{"formula": "Si: the Si(001) surface with 2 B and 4 H added, structure 7fece4", "xc": "PBEsol", "energy relative to the starting structure [eV]": -4.51}